{"compound": "an O vacancy with added 2 H near the interface of SiO2 on the polar faces of 4H-SiC", "system": "2.6 Å into the amorphous SiO2 from interface 1, the Si face, (0001), of 4H-SiC against SiO2", "method": "HSE", "remark": "one site in one model; includes a wider rearrangement of the stack; its rebonding leaves an atom further out short of a bond; this method missed its lab check", "transition level above valence band of 4H-SiC (+2/0) [eV]": 0.99}